Simulation summary

Task: estimate the r2SCAN result for BaHgSnS4 (Ama2).
Answer: a 10.95 Å, b 10.93 Å and unit-cell parameter c 6.694 Å